Simulation summary

Calculations on F on As's site in zinc-blende AlAs [F-43m] (neutral, F relaxed off the site, like an interstitial beside a vacancy) with r2SCAN + T-matrix and Boltzmann transport (remark: this method missed its lab check) yield a lattice thermal conductivity at 300 K (1e17 defects/cm³) of 100 W/(m K), a lattice thermal conductivity at 300 K (1e18 defects/cm³) of 95.7 W/(m K), a lattice thermal conductivity at 300 K (1e19 defects/cm³) of 71.0 W/(m K), a lattice thermal conductivity at 300 K (1e20 defects/cm³) of 30.3 W/(m K) and a lattice thermal conductivity at 300 K (1e21 defects/cm³) of 10.4 W/(m K).
With HSE06 (partly with r2SCAN force constants) + T-matrix and Boltzmann transport, we obtain for a Mn atom occupying a C lattice site in 4H-SiC [P6_3mc, hexagonal] (4H, C(k) site, charge state +2, 3 unpaired electrons, off-center Mn resembling an interstitial-vacancy pair, free-carrier scattering neglected, defect concentration 1×10²⁰ cm⁻³, directionally averaged) (remark: the same calculation in r2SCAN missed its lab check on dopants that give free carriers; the defect's scattering is probably a little low; leaves out scattering by the defect's spin or reorientation; from a small supercell, whose images affect the defect strongly) a lattice thermal conductivity at 300 K (with only the defect's force-constant change) of 178 W/(m K).
With r2SCAN + T-matrix and Boltzmann transport, we obtain for Er on Si's site in diamond cubic Si [Fd-3m] (charge -1, Er relaxed off the site, no free-carrier scattering, 1e20 defects/cm³) (remark: this method missed its lab check on dopants that give free carriers; rough, as an atom is too loosely held to be harmonic) a lattice thermal conductivity at 300 K (free paths limited by boundaries to 20 nm) of 11.3 W/(m K), a lattice thermal conductivity at 300 K (free paths limited by boundaries to 100 nm) of 18.9 W/(m K) and a lattice thermal conductivity at 300 K (free paths limited by boundaries to 1000 nm) of 24.3 W/(m K).
Calculations on phosphorus on the aluminum site (PAl) in corundum (aluminum oxide) (+2 charge state, 1 × 10²⁰ defects per cm³, excluding phonon scattering by free carriers) with r2SCAN + T-matrix and Boltzmann transport (remark: this method missed its lab check on dopants that give free carriers; the defect's scattering is probably a little low) yield a lattice thermal conductivity at 300 K (perpendicular to c) of 34.6 W/(m K) and a lattice thermal conductivity at 300 K (along c) of 36.2 W/(m K).
Calculations on interstitial magnesium (Mg_i) in wurtzite aluminum nitride [P6_3mc, #186] (+2 charge state, excluding phonon scattering by free carriers, isotropic average) with PBEsol (partly with r2SCAN force constants) + T-matrix and Boltzmann transport (remark: the same calculation in r2SCAN missed its lab check on dopants that give free carriers; the defect's scattering is probably a little low) yield a lattice thermal conductivity at 300 K (1e17 defects/cm³) of 312 W/(m K), a lattice thermal conductivity at 300 K (1e18 defects/cm³) of 308 W/(m K), a lattice thermal conductivity at 300 K (1e19 defects/cm³) of 273 W/(m K), a lattice thermal conductivity at 300 K (1e20 defects/cm³) of 163 W/(m K) and a lattice thermal conductivity at 300 K (1e21 defects/cm³) of 65.6 W/(m K).
With r2SCAN + T-matrix and Boltzmann transport, we obtain for carbon on the gallium site (CGa) in zinc-blende gallium antimonide [F-43m, #216] (+1 charge state, 1 × 10²⁰ defects per cm³, excluding phonon scattering by free carriers) (remark: this method missed its lab check on dopants that give free carriers; the defect's scattering is probably a little low) a lattice thermal conductivity at 300 K (with only the defect's force-constant change) of 26.8 W/(m K).
Calculations on phosphorus on the gallium site (PGa) in wurtzite gallium(III) nitride (q = +2, defect density 1×10²⁰ cm⁻³, without phonon-carrier scattering, orientational average) with r2SCAN + T-matrix and Boltzmann transport (remark: this method missed its lab check on dopants that give free carriers; the defect's scattering is probably a little low) yield a lattice thermal conductivity at 300 K (free paths limited by boundaries to 20 nm) of 16.3 W/(m K), a lattice thermal conductivity at 300 K (free paths limited by boundaries to 100 nm) of 37.0 W/(m K) and a lattice thermal conductivity at 300 K (free paths limited by boundaries to 1000 nm) of 78.8 W/(m K).
Calculations on calcium on the silicon site (CaSi) in zinc-blende Ge0.5Si0.5 (ordered host, charge-neutral defect with calcium relaxed off-center, defect density 1E20/cm³) with PBEsol (partly with r2SCAN force constants) + T-matrix and Boltzmann transport (remark: the same calculation in r2SCAN missed its lab check; rough, as its electronic state depends on the k-points; the real, disordered material conducts heat much less well; rough, as an atom is too loosely held to be harmonic; rough, as it relaxed to another structure than r2SCAN's; that move may be an artifact of one k-point; rough, as its distortion may be an artifact of one k-point; sensitive to a small gap between the defect's levels) yield a lattice thermal conductivity at 300 K (with only the defect's mass change) of 105 W/(m K) and a lattice thermal conductivity at 300 K (with only the defect's force-constant change) of 19.9 W/(m K).
Calculations on beryllium on a lattice site (BeC) in diamond (carbon) (-2 charge state, 1 × 10²⁰ defects per cm³, excluding phonon scattering by free carriers) with PBEsol (partly with r2SCAN force constants) + T-matrix and Boltzmann transport (remark: the same calculation in r2SCAN missed its lab check on dopants that give free carriers; from a small supercell, whose images affect the defect strongly) yield a lattice thermal conductivity at 300 K (with only the defect's mass change) of 2160 W/(m K) and a lattice thermal conductivity at 300 K (with only the defect's force-constant change) of 1260 W/(m K).
With HSE06 (partly with r2SCAN force constants) + T-matrix and Boltzmann transport, we obtain for arsenic on the gallium site (AsGa) in monoclinic gallium(III) oxide (direction-averaged, octahedral Ga position, defect charge +2, carrier scattering of phonons omitted) (remark: the same calculation in r2SCAN missed its lab check on dopants that give free carriers; the defect's scattering is probably a little low) a lattice thermal conductivity at 300 K (1e17 defects/cm³) of 16.2 W/(m K), a lattice thermal conductivity at 300 K (1e18 defects/cm³) of 16.2 W/(m K), a lattice thermal conductivity at 300 K (1e19 defects/cm³) of 16.1 W/(m K), a lattice thermal conductivity at 300 K (1e20 defects/cm³) of 15.0 W/(m K) and a lattice thermal conductivity at 300 K (1e21 defects/cm³) of 10.6 W/(m K).
With HSE06 (partly with r2SCAN force constants) + T-matrix and Boltzmann transport, we obtain for beryllium on the aluminum site (BeAl) in zinc-blende aluminum antimonide (-1 charge state, 1 × 10²⁰ defects per cm³, excluding phonon scattering by free carriers) (remark: the same calculation in r2SCAN missed its lab check on dopants that give free carriers; the defect's scattering is probably a little low) a lattice thermal conductivity at 300 K (free paths limited by boundaries to 20 nm) of 5.70 W/(m K), a lattice thermal conductivity at 300 K (free paths limited by boundaries to 100 nm) of 14.8 W/(m K) and a lattice thermal conductivity at 300 K (free paths limited by boundaries to 1000 nm) of 32.4 W/(m K).
With r2SCAN + T-matrix and Boltzmann transport, we obtain for selenium on the oxygen site (SeO) in B1 magnesia (charge state 0, 1×10²⁰ defects per cm³) (remark: this method missed its lab check) a lattice thermal conductivity at 300 K (with only the defect's mass change) of 44.7 W/(m K) and a lattice thermal conductivity at 300 K (with only the defect's force-constant change) of 38.7 W/(m K).